VWB₄ in Pmmm, uniaxial [100] strain of +1% by GGA-PBEsol -> DOS within ~0.2 eV of E_F 0.443 states/eV per atom, energy relative to the unstrained structure 1.357 meV per atom, uniaxial stress σ (positive in tension) 5.435 GPa
Rh₅InAl₄ in P4/mmm by r²SCAN-L -> DOS within ~0.2 eV of E_F 0.280 states/eV per atom
CeNi in Cmcm, uniaxial [010] strain of +1% by HSE -> DOS within ~0.2 eV of E_F 0.726 states/eV per atom, mean Fermi velocity ⟨v_F⟩ 2.898 10⁵ m/s
LaAuAl in C2/m by AM05 -> DOS within ~0.2 eV of E_F 0.606 states/eV per atom
ZrTiSe₃Te in Cm, (100)-plane biaxial strain: -3%, cell clamped out of plane by TM -> DOS within ~0.2 eV of E_F 0.245 states/eV per atom
Ru2Co2Ni5 in C2/m by r²SCAN -> DOS within ~0.2 eV of E_F 1.023 states/eV per atom, DOS spin polarization near E_F -21.07 %, largest atomic spin magnetic moment 1.801 μB
NiSe₂ (nickel diselenide) in C2/m by LDA -> DOS within ~0.2 eV of E_F 0.546 states/eV per atom
NbPtSe2Te2 in P-3m1 by v2-sregTM -> DOS within ~0.2 eV of E_F 0.416 states/eV per atom
Hf₄TlGaN₂ in P6̄m2 by GGA-PBEsol -> DOS within ~0.2 eV of E_F 0.310 states/eV per atom
Sc₅SeS₄ in Immm, uniaxial [100] strain of -1.5% by r²SCAN -> DOS within ~0.2 eV of E_F 0.544 states/eV per atom, energy relative to the unstrained structure 1.464 meV per atom, uniaxial stress σ (positive in tension) -1.694 GPa
LaPtAlGe in Cmcm, uniaxial [010] strain of +1% by AM05 -> DOS within ~0.2 eV of E_F 0.617 states/eV per atom
Nb₃Cu in Pm3̄n, cell parameters taken from Nb₃Au by rSCAN -> DOS within ~0.2 eV of E_F 1.424 states/eV per atom
SnSe₂ (tin(IV) selenide) in R3̄m, cell parameters taken from PtSe₂ by LDA -> DOS within ~0.2 eV of E_F 0.137 states/eV per atom
LaRu₂SiP in I4mm by HSE -> DOS within ~0.2 eV of E_F 0.313 states/eV per atom
SnGeTe₃ in P3̄1m by optB88-vdW -> DOS within ~0.2 eV of E_F 0.448 states/eV per atom
Pt₂TaTe₆ in C2/m by TPSS -> DOS within ~0.2 eV of E_F 0.615 states/eV per atom